Calculated properties

Within DD-r2SCAN, the Li–Sn complex (LiGa–SnGa) in wurtzite GaN in No. 186 (ground-state configuration in each charge state) (remark: not checked against measurements) is found to have a relaxation volume in charge state 0 of 7.9 Å3, a slope of the defect formation energy versus biaxial strain in the (001) plane (tensile positive) for charge state 0 of -174 meV/%, a minimum ∂E$_{form}$/∂ε over orientations, uniaxial tension along [100] with lateral relaxation, charge state 0 of -76 meV/% and a dE_f/dε for uniaxial stress ∥ [100] (ε > 0 in tension, q = 0, max. over orientations) of -48 meV/%.
Within HSE06 hybrid DFT, the Cu–Na complex (CuZn–NaZn) in wurtzite ZnO in No. 186 (ground-state configuration in each charge state) (remark: not checked against measurements) is found to have a V$_{rel}$ (q = -1, E$_F$ = VBM) of 4.5 Å3, a relaxation volume in charge state -1 with the Fermi level at the conduction band minimum of 1.9 Å3, a gradient of formation energy against tensile biaxial strain, (001) plane, charge -1, p-type limit (E$_F$ at VBM) of -52 meV/%, a strain sensitivity of the defect formation energy under [100] uniaxial tensile stress, signed minimum over orientations (q = -1, Fermi level at VBM) of -22 meV/% and a maximum strain derivative of the defect formation energy over orientations, uniaxial tension along [100], charge state -1, Fermi level at the VBM of -11 meV/%.
Within r2SCAN (VASP), As substituting for B at the (111) coherent twin boundary in B1 P1 in No. 216 (rotation-type twin, total supercell charge 0) is found to have a relaxation volume far from the fault of 13.6 Å3.
Within HSE06 hybrid DFT, interstitial B in alpha-quartz GeO2 in P3121 (in the lowest form on its migration path) (remark: depends on the cell's size; a rival form or path lies close; not checked against measurements) is found to have a V$_{rel}$ (q = +3, E$_F$ = VBM) of -18.7 Å3 and a relaxation volume in charge state +3 with the Fermi level at the conduction band minimum of 8.2 Å3.
The B–Ga complex (BGa–GaAs) in zincblende GaAs in No. 216 (ground-state configuration in each charge state) was studied in DD-r2SCAN, where its V$_{rel}$ (q = -1, E$_F$ = VBM) equals -17.4 Å3, its relaxation volume in charge state -1 with the Fermi level at the conduction band minimum equals -35.6 Å3, its biaxial strain coefficient of the defect formation energy ((001) plane, tensile positive), lowest value over all orientations, charge state -1, Fermi energy at the valence-band edge equals 66 meV/%, its (dE_f/dε_∥)_max over orientations, (001) biaxial strain, tension positive, q = -1, E$_F$ = E$_{VBM}$ equals 107 meV/%, its strain sensitivity of the defect formation energy under [110] uniaxial tensile stress, signed minimum over orientations (q = -1, Fermi level at VBM) equals 25 meV/% and its maximum strain derivative of the defect formation energy over orientations, uniaxial tension along [110], charge state -1, Fermi level at the VBM equals 75 meV/%.
Within HSE06 hybrid DFT, the Al–O complex (AlSi–ON) in sinoite (Si$_2$N$_2$O) (ground-state configuration in each charge state) (remark: not checked against measurements) is found to have a V$_{rel}$ (q = +1, E$_F$ = VBM) of 1.6 Å3 and a relaxation volume in charge state +1 with the Fermi level at the conduction band minimum of 10.9 Å3.
The Fe–Si complex (FeGa–SiGa) in monoclinic Ga$_2$O$_3$ (ground-state configuration in each charge state) was studied in HSE06 hybrid DFT (remark: not checked against measurements), where its V$_{rel}$ (q = +1, E$_F$ = VBM) equals -2.8 Å3 and its relaxation volume in charge state +1 with the Fermi level at the conduction band minimum equals 4.7 Å3.
Zn on In's site next to Zn on In's site in bixbyite In2O3 in Ia-3 (in its lowest form at each charge) was studied in DD-r2SCAN (remark: not checked against measurements), where its relaxation volume in charge state 0 equals -6.4 Å3, its min. slope of formation energy vs. (001) biaxial tensile strain across orientational variants of the defect, charge 0 equals 26 meV/%, its upper bound over defect orientations of the formation energy change per unit tensile biaxial strain in the (001) plane, defect charge 0 equals 169 meV/%, its minimum ∂E$_{form}$/∂ε over orientations, uniaxial tension along [110] with lateral relaxation, charge state 0 equals -9 meV/% and its dE_f/dε for uniaxial stress ∥ [110] (ε > 0 in tension, q = 0, max. over orientations) equals 96 meV/%.